{"formula": "low-density amorphous InGaZnO₄ (5.53 g/cm³)", "case": "O vacancy (charge +1; the missing O was bonded to 3 In; nearest metals In at 2.1 Å, In at 2.3 Å, In at 2.4 Å, Ga at 3.6 Å and Zn at 3.7 Å)", "xc": "HSE06 hybrid DFT", "remark": "not checked against measurements; a learned potential made the glass", "energy relative to the average of the two neighboring charge states (positive if this form is never stable) [eV]": 0.32}
{"formula": "amorphous In-Ga-Zn-O (In:Ga:Zn = 1:4:1)", "case": "O vacancy (charge +1; the missing O was bonded to 1 In, 1 Ga and 1 Zn; nearest metals In at 2.0 Å, Ga at 2.1 Å, Zn at 2.2 Å, Ga at 3.3 Å and Ga at 3.7 Å)", "xc": "HSE06 hybrid DFT", "remark": "not checked against measurements; a learned potential made the glass", "energy relative to the average of the two neighboring charge states (positive if this form is never stable) [eV]": 0.65}
{"formula": "amorphous In-Ga-Zn-O (In:Ga:Zn = 1:2:1)", "case": "O vacancy (charge +1; the missing O was bonded to 1 In and 2 Ga; nearest metals Ga at 1.7 Å, In at 1.8 Å, Ga at 2.8 Å, Zn at 3.3 Å and Ga at 3.4 Å)", "xc": "HSE06 hybrid DFT", "remark": "not checked against measurements; a learned potential made the glass", "energy relative to the average of the two neighboring charge states (positive if this form is never stable) [eV]": 0.64}
{"formula": "amorphous In-Ga-Zn oxide (In:Ga:Zn = 1:3:6)", "case": "O vacancy holding one H (charge 0; as H on metal; the missing O was bonded to 2 Ga and 2 Zn; nearest metals Zn at 1.8 Å, Zn at 2.2 Å, Ga at 2.7 Å, Ga at 3.1 Å and Ga at 3.4 Å)", "xc": "HSE06 hybrid DFT", "remark": "not checked against measurements; a learned potential made the glass", "energy relative to the average of the two neighboring charge states (positive if this form is never stable) [eV]": 0.58}
{"formula": "amorphous Ga-Zn-O with Ga:Zn = 1:5", "case": "O vacancy holding one H (charge 0; as H on metal; the missing O was bonded to 4 Zn; nearest metals Zn at 1.8 Å, Zn at 1.8 Å, Zn at 2.2 Å, Zn at 2.7 Å and Zn at 3.3 Å)", "xc": "HSE06 hybrid DFT", "remark": "not checked against measurements; a learned potential made the glass; it may ionize in a larger cell", "energy relative to the average of the two neighboring charge states (positive if this form is never stable) [eV]": 1.06}
{"formula": "amorphous In-Zn-O with In:Zn = 5:1", "case": "O vacancy holding two H (charge +1; as two H on metals; the missing O was bonded to 3 In; nearest metals In at 2.1 Å, In at 2.1 Å, In at 2.2 Å, Zn at 3.3 Å and Zn at 3.4 Å)", "xc": "HSE06 hybrid DFT", "remark": "not checked against measurements; a learned potential made the glass; the structure isn't a minimum in HSE06", "energy relative to the average of the two neighboring charge states (positive if this form is never stable) [eV]": 2.23}
{"formula": "amorphous Ga-Zn-O with Ga:Zn = 5:1", "case": "O vacancy holding two H (charge +1; as one H on metal and a hydroxyl; the missing O was bonded to 3 Ga; nearest metals Ga at 1.8 Å, Ga at 1.9 Å, Ga at 2.3 Å, Zn at 2.8 Å and Ga at 3.0 Å)", "xc": "HSE06 hybrid DFT", "remark": "not checked against measurements; a learned potential made the glass", "energy relative to the average of the two neighboring charge states (positive if this form is never stable) [eV]": 0.66}
{"formula": "amorphous In-Ga-Zn oxide (In:Ga:Zn = 2:1:2)", "case": "O vacancy (charge +1; the missing O was bonded to 1 In, 1 Ga and 1 Zn; nearest metals Ga at 1.7 Å, Zn at 2.0 Å, In at 2.1 Å, In at 3.3 Å and Zn at 3.4 Å)", "xc": "HSE06 hybrid DFT", "remark": "not checked against measurements; a learned potential made the glass; the structure isn't a minimum in HSE06", "energy relative to the average of the two neighboring charge states (positive if this form is never stable) [eV]": 1.64}
{"formula": "amorphous In-Ga-O with In:Ga = 1:1", "case": "O vacancy (charge +1; the missing O was bonded to 3 In and 1 Ga; nearest metals In at 1.9 Å, In at 2.1 Å, Ga at 2.4 Å, In at 2.6 Å and In at 3.8 Å)", "xc": "HSE06 hybrid DFT", "remark": "not checked against measurements; a learned potential made the glass", "energy relative to the average of the two neighboring charge states (positive if this form is never stable) [eV]": 0.32}
{"formula": "amorphous Ga-Zn-O with Ga:Zn = 2:1", "case": "O vacancy (charge +1; the missing O was bonded to 2 Ga and 1 Zn; nearest metals Ga at 1.6 Å, Zn at 2.0 Å, Ga at 2.5 Å, Zn at 2.9 Å and Ga at 3.1 Å)", "xc": "HSE06 hybrid DFT", "remark": "not checked against measurements; a learned potential made the glass", "energy relative to the average of the two neighboring charge states (positive if this form is never stable) [eV]": 0.36}
{"formula": "amorphous In-Ga-Zn-O (In:Ga:Zn = 5:1:6)", "case": "O vacancy (charge +1; the missing O was bonded to 1 In and 2 Zn; nearest metals Zn at 1.9 Å, Zn at 1.9 Å, In at 2.3 Å, Zn at 2.8 Å and Zn at 3.1 Å)", "xc": "HSE06 hybrid DFT", "remark": "not checked against measurements; a learned potential made the glass; it may ionize in a larger cell", "energy relative to the average of the two neighboring charge states (positive if this form is never stable) [eV]": 0.65}
{"formula": "amorphous In-Ga-Zn-O (In:Ga:Zn = 3:1:2)", "case": "O vacancy (charge +1; the missing O was bonded to 2 In, 1 Ga and 1 Zn; nearest metals Ga at 1.8 Å, In at 2.2 Å, In at 2.6 Å, Zn at 2.7 Å and Ga at 3.7 Å)", "xc": "HSE06 hybrid DFT", "remark": "not checked against measurements; a learned potential made the glass; it may ionize in a larger cell", "energy relative to the average of the two neighboring charge states (positive if this form is never stable) [eV]": 0.49}